Compound; Case; Theory; Remark; IR band strength lost per cell, taken as that of one line with the same peak amplitude [km/mol]
α-cristobalite SiO2(101) with 4.9 single silanols per nm²; "loss peak (mostly the O-H stretch of OH bonded to Hf; the higher in wavenumber of 2 such) in the infrared difference spectrum (after less before, reacting groups only, field normal to the surface, 20 cm-1 line width) of the step Hf-O-H* + SiMe3(NMe2) → Hf-O-SiMe3* + HNMe2 (earlier: HfCl4 binds at O-H and loses Cl as HCl, then H2O replaces the grafted group's Cl with OH, releasing HCl (three times)), 1.6 nm² cell"; r2SCAN+rVV10; "not checked against measurements; the product may have lower forms"; 100